DFT results

HSE06 hybrid DFT run on C on Si's site near the interface of nitrided SiO2 on the polar faces of 4H-SiC, 0.7 Å into the 4H-SiC from interface 1, the Si face, (0001), of 4H-SiC against nitrided SiO2, at a site bonded to 3 C + 1 N (remark: one site in one model; shallow levels aren't counted) finished: stable charge with the Fermi level at the VBM of 4H-SiC = 1 e, stable charge with the Fermi level at the CBM of 4H-SiC = -2 e